Calculated properties

Within r2SCAN meta-GGA, the (110) surface of PdAg4Sn in C2/m (7.6 Å film) is found to have a mean nearest-neighbor separation of 2.761 Å, a film thickness t from the outermost nuclear positions of 6.032 Å and a minimum atomic pair distance r_min of 2.749 Å.

Mg2HfGa5 in I4/mmm was studied in r2SCAN meta-GGA, where its cell parameter a equals 4.006 Å, its lattice constant c equals 17.24 Å, its crystallographic density D_x equals 6.910 g/cm^3, its mean nearest-neighbor separation equals 2.833 Å and its minimum atomic pair distance r_min equals 2.833 Å.

Hf2BN in Cmcm was studied in r2SCAN meta-GGA, where its enthalpy of formation equals -1.3 eV atom⁻¹.

A Cr_Nb center in InNb3 in Pm-3n (1 out of 24) was studied in DFT (PBEsol), where its cell parameter a equals 5.247 Å, its average bond length at the dopant site (14 nearest neighbors) equals 3.037 Å and its ΔV/V (per-atom volumes) equals -0.741 %.

A neutral O interstitial in La3Co2Sn7 in P2/m (24-atom cell, from the pure elements) was studied in r2SCAN meta-GGA, where its energy of formation equals -3.7 eV.

Within HISS, a (110)-oriented surface of Zn4TaZr5 in P4/mmm (7.1 Å thick film) is found to have a computed E_gap of 0.0 eV.

Within optB88-vdW, PtBaGe3 in I4mm is found to have a density of states within about 0.4 eV of the Fermi energy of 0.345 states/eV per atom.

Within optPBE-vdW, a Zn_Mg^{0} center (next to 3 Ir, 1 Mg and 12 Zn) in Zn8IrMg3 in P3m1 (supercell size: 36 atoms) is found to have a density of states within about 0.4 eV of the Fermi energy of 0.264 states/eV per atom.